First-principles data

Formula & Case & Method & Remark & Result \\
\hline
gallium zinc oxide (amorphous, 2 Ga per 1 Zn) & O atom (bonded to 1 Ga and 2 Zn; 3.92 Å from the defect) at interstitial H (charge +1; as a hydroxyl; nearest metals Ga at 2.4 Å, Zn at 2.5 Å, Zn at 2.6 Å, Ga at 2.8 Å and Ga at 3.1 Å) & LAK on r²SCAN geometries & such values missed their lab check; a learned potential made the glass & quadrupole coupling C_Q of ¹⁷O 5.20 MHz \\
amorphous In-Zn oxide (In:Zn = 5:1) & O atom (bonded to 2 In and 2 Zn; 3.31 Å from the defect) at an O vacancy (charge 0; the missing O was bonded to 2 In and 2 Zn; nearest metals In at 1.6 Å, Zn at 1.9 Å, In at 2.2 Å, Zn at 2.7 Å and In at 3.8 Å) & LAK on r²SCAN geometries & such values missed their lab check; a learned potential made the glass; it may ionize in a larger cell & quadrupole coupling C_Q of ¹⁷O 1.17 MHz \\
indium zinc oxide (amorphous, 1 In per 5 Zn) & O atom (bonded to 3 Zn; 2.60 Å from the defect) at interstitial H (charge -1; as H on metal; nearest metals Zn at 1.7 Å, Zn at 1.7 Å, Zn at 2.9 Å, Zn at 3.1 Å and Zn at 3.2 Å) & HSE06 on r²SCAN geometries & such values missed their lab check; a learned potential made the glass; usually not the lowest form at this charge & quadrupole coupling C_Q of ¹⁷O 4.63 MHz \\
gallium zinc oxide (amorphous, 1 Ga per 5 Zn) & O atom (bonded to 4 Zn at 1.92 to 2.03 Å), defect-free, quenched sample 6 & LAK on r²SCAN geometries & such values missed their lab check; a learned potential made the glass & quadrupole coupling C_Q of ¹⁷O -0.90 MHz \\
amorphous In-Ga-Zn-O (In:Ga:Zn = 3:1:1) & O atom (bonded to 1 In and 2 Ga at 1.86 to 2.15 Å), defect-free, quenched sample 8 & r²SCAN with semicore states & such values missed their lab check; a learned potential made the glass & quadrupole coupling C_Q of ¹⁷O 5.08 MHz \\
indium gallium oxide (amorphous, 1 In per 2 Ga) & O atom (bonded to 1 In and 2 Ga at 1.86 to 2.15 Å), defect-free, quenched sample 5 & r²SCAN with semicore states & such values missed their lab check; a learned potential made the glass; the sign means little, as η is near 1 & quadrupole coupling C_Q of ¹⁷O 4.89 MHz \\
amorphous In-Ga-Zn oxide (In:Ga:Zn = 2:1:1) & O atom (bonded to 1 In, 1 Ga and 1 Zn at 1.83 to 2.25 Å), defect-free, quenched sample 8 & LAK on r²SCAN geometries & such values missed their lab check; a learned potential made the glass & quadrupole coupling C_Q of ¹⁷O 4.76 MHz \\
amorphous In-Ga-Zn-O (In:Ga:Zn = 1:4:1) & O atom (bonded to 3 In and 1 Ga; 3.34 Å from the defect) at an O vacancy holding two H (charge +2; as one H on metal and a hydroxyl; the missing O was bonded to 2 Ga and 1 Zn; nearest metals Ga at 1.8 Å, Ga at 1.9 Å, Zn at 2.6 Å, Ga at 2.9 Å and Ga at 3.7 Å) & HSE06 on r²SCAN geometries & such values missed their lab check; a learned potential made the glass & quadrupole coupling C_Q of ¹⁷O -2.52 MHz \\
amorphous Ga-Zn oxide (Ga:Zn = 1:2) & O atom (bonded to 1 Ga and 2 Zn at 1.83 to 1.96 Å), defect-free, quenched sample 4 & r²SCAN with semicore states & such values missed their lab check; a learned potential made the glass & quadrupole coupling C_Q of ¹⁷O 4.53 MHz \\
amorphous In-Ga-Zn-O (In:Ga:Zn = 1:1:2) & O atom (bonded to 1 In, 1 Ga and 1 Zn at 1.85 to 2.08 Å), defect-free, quenched sample 7 & r²SCAN with semicore states & such values missed their lab check; a learned potential made the glass & quadrupole coupling C_Q of ¹⁷O 3.98 MHz \\
indium zinc oxide (amorphous, 1 In per 3 Zn) & O atom (of a hydroxyl; neighbours Zn at 2.01 Å (which has 4 O), Zn at 2.01 Å (5 O), Zn at 2.04 Å (4 O); H at 0.971 Å; 0.97 Å from the defect) at interstitial H (charge +1; as a hydroxyl; nearest metals Zn at 2.2 Å, Zn at 2.3 Å, Zn at 2.5 Å, Zn at 2.7 Å and Zn at 2.7 Å) & LAK on r²SCAN geometries & such values missed their lab check; a learned potential made the glass & quadrupole coupling C_Q of ¹⁷O -6.24 MHz; field-gradient asymmetry η 0.37 \\
amorphous In-Ga-Zn-O (In:Ga:Zn = 4:1:1) & O atom (bonded to 3 In and 1 Ga; 3.29 Å from the defect) at an O vacancy holding one H (charge +1; as H on metal; the missing O was bonded to 2 In, 1 Ga and 1 Zn; nearest metals Ga at 1.9 Å, In at 2.3 Å, Zn at 2.5 Å, In at 2.7 Å and In at 3.9 Å) & LAK on r²SCAN geometries & such values missed their lab check; a learned potential made the glass & quadrupole coupling C_Q of ¹⁷O 2.79 MHz \\
indium gallium oxide (amorphous, 2 In per 1 Ga) & O atom (bonded to 3 In and 1 Ga; 3.78 Å from the defect) at an O vacancy holding one H (charge -1; as H on metal; the missing O was bonded to 1 In and 2 Ga; nearest metals Ga at 1.8 Å, Ga at 2.0 Å, In at 2.4 Å, Ga at 2.8 Å and In at 3.1 Å) & LAK on r²SCAN geometries & such values missed their lab check; a learned potential made the glass; it may ionize in a larger cell; metals trap two of the electrons, and in HSE06 such forms are almost never as stable as charge +1 & quadrupole coupling C_Q of ¹⁷O -1.96 MHz \\
amorphous In-Ga-Zn-O (In:Ga:Zn = 3:2:1) & O atom (bonded to 1 In, 2 Ga and 1 Zn at 1.89 to 2.13 Å), defect-free, quenched sample 8 & r²SCAN with semicore states & such values missed their lab check; a learned potential made the glass & quadrupole coupling C_Q of ¹⁷O -2.73 MHz \\
amorphous In-Zn oxide (In:Zn = 1:2) & O atom (bonded to 1 In and 3 Zn; 2.55 Å from the defect) at interstitial H (charge -1; as H on metal; nearest metals Zn at 1.6 Å, In at 1.8 Å, Zn at 2.3 Å, Zn at 3.3 Å and In at 3.4 Å) & r2SCAN & such values missed their lab check; a learned potential made the glass; usually not the lowest form at this charge & quadrupole coupling C_Q of ¹⁷O -1.63 MHz; field-gradient asymmetry η 0.57 \\
indium gallium oxide (amorphous, 1 In per 5 Ga) & O atom (bonded to 3 Ga at 1.82 to 1.93 Å), defect-free, quenched sample 6 & LAK on r²SCAN geometries & such values missed their lab check; a learned potential made the glass & quadrupole coupling C_Q of ¹⁷O 5.86 MHz \\
amorphous In-Zn oxide (In:Zn = 2:1) & O atom (bonded to 3 In and 1 Zn at 1.93 to 2.30 Å), defect-free, quenched sample 8 & r²SCAN with semicore states & such values missed their lab check; a learned potential made the glass & quadrupole coupling C_Q of ¹⁷O -1.62 MHz \\
amorphous In-Ga-Zn-O (In:Ga:Zn = 2:3:1) & O atom (bonded to 3 Ga; 2.89 Å from the defect) at an O vacancy holding one H (charge +1; as H on metal; the missing O was bonded to 2 In and 2 Ga; nearest metals Ga at 1.9 Å, Ga at 2.2 Å, In at 2.4 Å, In at 2.4 Å and Zn at 3.5 Å) & LAK on r²SCAN geometries & such values missed their lab check; a learned potential made the glass & quadrupole coupling C_Q of ¹⁷O 5.95 MHz \\
a-InGaZnO$_4$ (cooling rate 270 K/ps) & O atom (bonded to 2 Ga and 2 Zn; 3.51 Å from the defect) at an O vacancy (charge +2; the missing O was bonded to 1 In, 1 Ga and 1 Zn; nearest metals Zn at 1.9 Å, In at 2.2 Å, Zn at 2.5 Å, Ga at 3.1 Å and Zn at 3.4 Å) & HSE06 on r²SCAN geometries & such values missed their lab check; a learned potential made the glass; includes a lasting rearrangement of the glass & quadrupole coupling C_Q of ¹⁷O -2.76 MHz \\
gallium zinc oxide (amorphous, 5 Ga per 1 Zn) & O atom (bonded to 3 Ga; 1.85 Å from the defect) at an O vacancy (charge +2; the missing O was bonded to 3 Ga; nearest metals Ga at 1.8 Å, Ga at 1.9 Å, Ga at 2.6 Å, Ga at 3.2 Å and Ga at 3.3 Å) & LAK on r²SCAN geometries & such values missed their lab check; a learned potential made the glass; includes a lasting rearrangement of the glass & quadrupole coupling C_Q of ¹⁷O 5.10 MHz \\
amorphous form of Ga$_2$O$_3$ & O atom (of a hydroxyl; neighbours Ga at 1.91 Å (which has 4 O), Ga at 2.05 Å (6 O), Ga at 2.30 Å (6 O); H at 0.976 Å; 0.98 Å from the defect) at interstitial H (charge +1; as a hydroxyl; nearest metals Ga at 2.3 Å, Ga at 2.4 Å, Ga at 2.7 Å, Ga at 2.7 Å and Ga at 3.0 Å) & HSE06 on r²SCAN geometries & such values missed their lab check; a learned potential made the glass; the sign means little, as η is near 1 & quadrupole coupling C_Q of ¹⁷O -5.65 MHz; field-gradient asymmetry η 0.99 \\
amorphous In-Ga-Zn-O (In:Ga:Zn = 10:1:1) & O atom (bonded to 4 In at 2.05 to 2.29 Å), defect-free, quenched sample 6 & LAK on r²SCAN geometries & such values missed their lab check; a learned potential made the glass & quadrupole coupling C_Q of ¹⁷O 1.47 MHz \\
gallium zinc oxide (amorphous, 1 Ga per 1 Zn) & O atom (bonded to 2 Ga and 1 Zn; 3.84 Å from the defect) at interstitial H (charge -1; as H on metal; nearest metals Zn at 1.7 Å, Zn at 1.8 Å, Ga at 3.0 Å, Ga at 3.1 Å and Ga at 3.1 Å) & HSE06 on r²SCAN geometries & such values missed their lab check; a learned potential made the glass; usually not the lowest form at this charge & quadrupole coupling C_Q of ¹⁷O 4.94 MHz \\
amorphous In-Ga-Zn-O (In:Ga:Zn = 2:1:3) & O atom (bonded to 2 Ga and 2 Zn; 3.48 Å from the defect) at an O vacancy holding one H (charge -1; as H on metal; the missing O was bonded to 1 In, 1 Ga and 1 Zn; nearest metals Zn at 1.7 Å, Ga at 1.7 Å, In at 2.3 Å, In at 2.8 Å and Zn at 3.2 Å) & r2SCAN & such values missed their lab check; a learned potential made the glass; it may ionize in a larger cell; metals trap two of the electrons, and in HSE06 such forms are almost never as stable as charge +1 & quadrupole coupling C_Q of ¹⁷O -2.85 MHz; field-gradient asymmetry η 0.73 \\
amorphous In-Ga oxide (In:Ga = 3:1) & O atom (bonded to 2 In and 2 Ga at 1.93 to 2.47 Å), defect-free, quenched sample 7 & LAK on r²SCAN geometries & such values missed their lab check; a learned potential made the glass & quadrupole coupling C_Q of ¹⁷O -2.29 MHz \\
amorphous In-Ga-Zn-O (In:Ga:Zn = 1:2:1) & O atom (bonded to 1 Ga and 2 Zn; 3.94 Å from the defect) at an O vacancy (charge +2; the missing O was bonded to 1 In, 1 Ga and 1 Zn; nearest metals Zn at 2.5 Å, In at 2.8 Å, Ga at 2.9 Å, Ga at 3.2 Å and Zn at 3.3 Å) & HSE06 on r²SCAN geometries & such values missed their lab check; a learned potential made the glass & quadrupole coupling C_Q of ¹⁷O 5.25 MHz \\
amorphous In-Ga-Zn oxide (In:Ga:Zn = 5:1:3) & O atom (bonded to 3 In and 1 Zn; 3.87 Å from the defect) at an O vacancy (charge +2; the missing O was bonded to 3 In and 1 Zn; nearest metals Zn at 2.1 Å, In at 2.5 Å, In at 2.6 Å, In at 2.8 Å and Zn at 3.1 Å) & HSE06 on r²SCAN geometries & such values missed their lab check; a learned potential made the glass; includes a lasting rearrangement of the glass & quadrupole coupling C_Q of ¹⁷O 1.26 MHz \\
amorphous In-Ga-Zn-O (In:Ga:Zn = 2:1:2) & O atom (bonded to 2 In and 1 Ga; 3.29 Å from the defect) at interstitial H (charge +1; as a hydroxyl; nearest metals In at 2.6 Å, In at 2.7 Å, Ga at 2.7 Å, In at 2.8 Å and In at 3.0 Å) & r2SCAN & such values missed their lab check; a learned potential made the glass & quadrupole coupling C_Q of ¹⁷O 4.24 MHz; field-gradient asymmetry η 0.10 \\
amorphous In-Ga-Zn-O (In:Ga:Zn = 1:1:4) & O atom (bonded to 4 Zn; 2.74 Å from the defect) at an O vacancy with one H 2.9 Å away (charge -1; as H on metal; the missing O was bonded to 4 Zn; the metals nearest to the vacant site are Zn at 1.1 Å, Zn at 1.6 Å, Zn at 2.2 Å, Zn at 3.2 Å and Zn at 3.3 Å) & LAK on r²SCAN geometries & such values missed their lab check; a learned potential made the glass; metals trap two of the electrons, and in HSE06 such forms are almost never as stable as charge +1; includes a lasting rearrangement of the glass & quadrupole coupling C_Q of ¹⁷O 3.09 MHz \\
indium gallium oxide (amorphous, 1 In per 1 Ga) & O atom (bonded to 2 In and 1 Ga; 3.33 Å from the defect) at an O vacancy holding one H (charge -1; as H on metal; the missing O was bonded to 1 In and 3 Ga; nearest metals In at 1.5 Å, Ga at 1.7 Å, Ga at 2.1 Å, Ga at 2.7 Å and Ga at 3.0 Å) & HSE06 on r²SCAN geometries & such values missed their lab check; a learned potential made the glass; metals trap two of the electrons, and in HSE06 such forms are almost never as stable as charge +1; includes a lasting rearrangement of the glass & quadrupole coupling C_Q of ¹⁷O 4.46 MHz \\